DFT results

Task: estimate the PW91 result for the (010) surface of Co2Ag2Al3 [Cm] (4.3 Å film).
Answer: density of states within about 0.2 eV of the Fermi energy 1.550 states/eV per atom

Task: estimate the PBEsol result for the (112̄0) face of cerium nickel silicide (Ce₂NiSi₃) [#187] (thickness t = 8.1 Å).
Answer: density of states within about 0.2 eV of the Fermi energy 1.526 states/eV per atom